When CaBi2O6 (0001) (P-31m, no. 162) is calculated with r2SCAN+rVV10, the ionization energy (IE) calculated with a semilocal XC functional is 6.40 eV and the χ (semilocal DFT) is 4.80 eV.